transfer of one chlorine atom from Al(CH3)2Cl* to the surface, leaving Al(CH3)2*, on F-modified RhAl(110) (Al/Rh-terminated, 11.9 preadsorbed F/nm²), 1.01 nm² of surface per periodic cell / r2SCAN+rVV10//rev-vdW-DF2 (remark: the same calculation in rev-vdW-DF2 missed its lab check on clean surfaces' barriers; the surface itself rearranges; the layer rearranges into a higher form than its reference, and a lower one may exist; an adsorbed state may be short-lived; it may split as it lands; the layer has a lower arrangement that the search missed; may include a further rebuilding of the surface) / forward activation barrier from the adsorbed reactant 0.40 eV